First-principles data

1. germanium substituting for hafnium near the interface of amorphous HfO2 on amorphous SiO2, at a depth of 0.1 Å in amorphous HfO2 from interface 2, 7-fold coordinated by O: HSE06 (remark: one site in one model; a metastable level; includes a wider rearrangement of the stack; involves a charge at which the stack's own anions bond to each other; not converged with the cell's size; this method missed its lab check) transition level above valence band of amorphous HfO2 (+2/+1) 1.85 eV, transition level below conduction band of amorphous HfO2 (+2/+1) 3.71 eV, transition level above valence band of amorphous SiO2 (+2/+1) 2.31 eV, transition level below conduction band of amorphous SiO2 (+2/+1) 5.16 eV
2. amorphous In-Ga oxide (In:Ga = 1:2), O vacancy (charge +1; the missing O was bonded to 1 In and 2 Ga; nearest metals Ga at 1.6 Å, In at 1.8 Å, Ga at 2.6 Å, Ga at 3.3 Å and In at 3.4 Å): HSE06 on r²SCAN geometries (remark: not checked against measurements; a learned potential made the glass; this form is never the stable one in HSE06) standard deviation of the whole ESR pattern from In, Ga and H hyperfine splittings 137.9 mT, standard deviation of the whole ESR pattern from In, Ga and H hyperfine splittings (without the nucleus that adds most) 57.2 mT, participation ratio of the spin (as a share of a cell of about 180 atoms) 0.039
3. Ge(100)-(2×1), with one H on each dimer atom, after replacing 3.1 H per nm² by Br, 1.28 nm² cell: HSE06//r²SCAN+rVV10 (remark: r2SCAN+rVV10 missed its lab check on level shifts) highest occupied level of the slab's upper half (relative to vacuum) -6.04 eV, lowest unoccupied level of the slab's upper half (relative to vacuum) -4.26 eV
4. CCCH2CH2CO adsorbed on Ir(100): rev-vdW-DF2 (remark: this method missed its lab check) formation energy (against CH4(g), H2O(g) and H2(g)) 3.88 eV
5. WC (space group P-6m2), Hf diffusing by the vacancy mechanism, occupying the W lattice site, associated with a missing W atom: r2SCAN (remark: this method missed its lab check; may not be converged with the cell's size) activation energy of diffusion at a fixed vacancy concentration 3.28 eV
6. antipolar orthorhombic (Pbca) ZrO2 with Ca on 6.25% of the cation sites and Nb on 12.5% of the cation sites, stress-free, one quasi-random Zr26Nb4Ca2O64 cell: PBEsol (remark: not checked against measurements) shortest edge of the pseudocubic cell 5.015 Å, middle edge of the pseudocubic cell 5.074 Å, longest edge of the pseudocubic cell 5.245 Å
7. O interstitial in an amorphous Ga-Zn mixed oxide (Ga:Zn = 5:1 by moles of metal), mean of the values at the individual sites: HSE06 + transition-state theory with r²SCAN prefactors (remark: a learned potential made the glass; not checked against measurements; it may sooner change its charge at most sites; a lower hop is often missed) log10 of the lowest-barrier hop's rate per second (charge 0, the O-O bond passes to another pair of O, at 100 °C) -5.7, log10 of the lowest-barrier hop's rate per second (charge 0, the O-O bond passes to another pair of O, at 250 °C) -0.3, log10 of the lowest-barrier hop's rate per second (charge 0, the O-O bond passes to another pair of O, at 400 °C) 2.7
8. Si3N4-covered Si(111), Si atom (bonded to 3 N at 1.76 to 1.87 Å and 1 Si at 2.50 Å; 2.1 Å from the defect's centre; 1.1 Å into the amorphous Si3N4 from the interface) at an N vacancy (charge -1; 1.2 Å into the amorphous Si3N4 from the interface) in a stack: HSE06 ΔSCF (remark: atoms' shifts narrowly missed their lab check; one small model of the interface; the frozen core made Si's shifts 12% too large in test molecules) core-level Si 2p binding-energy shift (relative to the same atom without the defect) -2.06 eV